Simulation summary

Calculations on Y3Sc4N7 in C2/m with DFT-PBE yield a min. Y–1NN distance of 2.315 Å and a maximum first-shell Y–neighbour separation r$_{max}$ of 2.432 Å.

With DFT (LDA), we obtain for AlGa$_2$N$_4$Y in #6 a min. Y–1NN distance of 2.119 Å and a maximum first-shell Y–neighbour separation r$_{max}$ of 2.273 Å.